{"compound": "Al5PAs3Sb", "space_group": "Imm2", "system": "(0 1 0)-oriented surface, film 6.1 angstroms in thickness", "method": "DFT (r2SCAN)", "remark": "doubtful: so small a gap may close between the k-points", "calculated band gap [eV]": 0.08}
{"compound": "TiNiAl4", "space_group": "Amm2", "system": "(010) surface, 7.8 Å film", "method": "rSCAN", "remark": "doubtful: it includes the strain energy of another functional's geometry", "surface energy [J/m2]": 1.59}
{"compound": "GeSi3", "space_group": "P2/m", "system": "(0 0 1)-oriented surface, 6.7 Å film with H-terminated surfaces", "method": "DFT (PBE)", "electron affinity [eV]": 3.37}
{"compound": "tetragonal MoGe2", "system": "(1 0 1)-oriented surface, film 6.2 angstroms in thickness", "method": "PET-OMat-S (machine-learned potential)", "surface energy [J/m2]": 1.46}